1. TaPd6Te (P4/mmm): DFT (r2SCAN) average volume of tantalum atoms by Bader partitioning 12.7 Å³, average volume of palladium atoms by Bader partitioning 16.0 Å³, average volume of tellurium atoms by Bader partitioning 20.8 Å³
2. Hf₄AlGe₇ (I4̄m2): DFT (r2SCAN) imaginary part of the dielectric constant due to interband transitions at 0.5 eV 45, imaginary part of the dielectric constant due to interband transitions at 0.75 eV 37, imaginary part of the dielectric constant due to interband transitions at 1 eV 39, imaginary part of the dielectric constant due to interband transitions at 1.25 eV 35, imaginary part of the dielectric constant due to interband transitions at 1.5 eV 31, imaginary part of the dielectric constant due to interband transitions at 2 eV 29
3. Rb₂CdSnSe₄ (I4̄2m): r2SCAN+rVV10 ab-plane hole mass 1.2 m0, c-axis hole effective mass 1.4 m0
4. C₂₀H₁₃ClO₃ (P1̄): r2SCAN + SOC valence-band spin-splitting energy 0.00 meV, valence-band spin-splitting constant 0.00 eV Å, CB spin splitting 0.00 meV, conduction-band spin-splitting coefficient α 0.00 eV Å
5. TiMnRhPt (F4̄3m): DFT (r2SCAN) DOS at the Fermi level (SOC included) 0.73 per eV per atom, E_coh with spin-orbit coupling 5.33 eV per atom
6. Na₂CeNpS₄ (P2/m): r2SCAN shifted to the HSE06 gap long-wavelength refractive index 2.26, electronic part of the relative permittivity (ε_el) 5.12, refractive index n (λ = 589 nm) 2.46, optical anisotropy Δn in the long-wavelength limit 0.267, birefringence at 589 nm 0.451, photon energy at which the direct absorption coefficient reaches 1 μm⁻¹ 2.25 eV
7. Mg₃AuIn (C2/m): DFT (r2SCAN) reflectivity at 450 nm 76 %, reflectivity at 550 nm 73 %, reflectivity at 633 nm 68 %, reflectivity at 650 nm 67 %
8. Rb₂TcO₄ (Pnma): DFT (r2SCAN) effective mass of electrons along the crystallographic b axis 3.3 m0, effective mass of electrons along the crystallographic a axis 8.4 m0, effective mass of electrons along the crystallographic c axis 14 m0
9. YNiGa₃ (Pnma): DFT (r2SCAN) reflectivity at 450 nm 53 %, reflectivity at 550 nm 51 %, reflectivity at 633 nm 52 %, reflectivity at 650 nm 52 %
10. C14H12CuN4O4 (C2/c): r2SCAN+rVV10 DOS effective mass m_d* of the conduction band 13 m0, effective density of states for electrons at T = 300 K 1.2e+21 per cm³, CB1–CB2 separation within the CBM spin channel 0.00 eV, energy separation to the opposite-spin conduction band minimum 0.71 eV, effective mass (holes) 27 m0, DOS effective mass m*_DOS (holes) 12 m0
11. Ta₂Nb₉ (C2/m): DFT (r2SCAN) imaginary part of the dielectric constant due to interband transitions at 0.5 eV 29, imaginary part of the dielectric constant due to interband transitions at 0.75 eV 10, imaginary part of the dielectric constant due to interband transitions at 1 eV 8.7, imaginary part of the dielectric constant due to interband transitions at 1.25 eV 11, imaginary part of the dielectric constant due to interband transitions at 1.5 eV 12, imaginary part of the dielectric constant due to interband transitions at 2 eV 15
12. Ni₂Si (Pmmn): DFT (r2SCAN) real part ε_1 of the complex permittivity for 633 nm light -1.9, ε″(633 nm) 20
13. Ba₄Al₃Ge₅ (P6̄m2): DFT (r2SCAN) Al–Ge nearest-neighbor distance 2.52 Å, d_NN(Ge–Ge) 2.52 Å, Ba–Ge nearest-neighbor distance 3.51 Å, Ba–Al nearest-neighbor distance 3.60 Å
14. C₉H₆N₂O₃ (P2₁/c): r2SCAN+rVV10 shifted to the HSE06 gap long-wavelength refractive index 1.93, electronic part of the relative permittivity (ε_el) 3.72, refractive index n (λ = 589 nm) 2.03, optical anisotropy Δn in the long-wavelength limit 0.372, birefringence at 589 nm 0.456, Abbe number V_d 10
15. K2Sb2SeS3 (P1): hybrid DFT (HSE06) calculated energy gap 2.04 eV
16. TiS₂ (I4/m): hybrid DFT (HSE06) calculated energy gap 0.99 eV; vs expt.: TiS2 (C6, P-3m1): optical gap 0.7 eV (298 K, Ti1+xS2, x near 0)
17. VSe₄Br (C2/c): r2SCAN+rVV10 3d orbital population per V atom (occupied states) 3.9, normalized first moment of the occupied V 3d projected density of states about the VBM -2.00 eV, 4p orbital population per Se atom (occupied states) 4.1, normalized first moment of the occupied Se 4p projected density of states about the VBM -3.15 eV, 4p orbital population per Br atom (occupied states) 5.4, normalized first moment of the occupied Br 4p projected density of states about the VBM -1.49 eV
18. Fe₂Co (P3̄m1): DFT (r2SCAN) spectral position of the reflectivity minimum 410 nm, R at the reflectance dip 50 %
19. BaAu₆In₄ (P6̄): DFT (r2SCAN) spectral extent of optical hyperbolicity 0.00 eV, mean interband ε″ (800–2500 nm) 56
20. Ti₂BiAs (P6₃/mmc): DFT (r2SCAN) Bader partial charge averaged over Ti sites 1.35 e, Bader partial charge averaged over Bi sites -1.02 e, Bader partial charge averaged over As sites -1.68 e
21. SrNi2Sb2 (P4/nmm): DFT (r2SCAN) plasma frequency ω_p 3.99 eV, rms band velocity at the Fermi level 4.51 ×10⁵ m/s, ρ_0λ product 15.0 ×10⁻¹⁶ Ω m², minimum plasma frequency 2.50 eV, largest principal value of ω_p 4.55 eV, ρ × λ (best axis) 11.9 ×10⁻¹⁶ Ω m²
22. Sr₄Nb₂O₉ (P1): DFT (r2SCAN) electron effective mass m* along a direction tilted 7° from the reciprocal axis b* 1.4 m0, electron effective mass in a direction tilted 4 degrees from the a axis 2.9 m0, electron effective mass in a direction tilted 4 degrees from the perpendicular to the ab plane 7.1 m0
23. cervantite (SbO₂): DFT (r2SCAN) 5s orbital population per Sb atom (occupied states) 1.1, normalized first moment of the occupied Sb 5s projected density of states about the VBM -6.86 eV, 5p orbital population per Sb atom (occupied states) 1.3, normalized first moment of the occupied Sb 5p projected density of states about the VBM -4.60 eV, 2p orbital population per O atom (occupied states) 5.1, normalized first moment of the occupied O 2p projected density of states about the VBM -3.20 eV
24. Zr₄C₂Bi (R3̄m): DFT (r2SCAN) reflectivity at 450 nm 37 %, reflectivity at 550 nm 45 %, reflectivity at 633 nm 53 %, reflectivity at 650 nm 53 %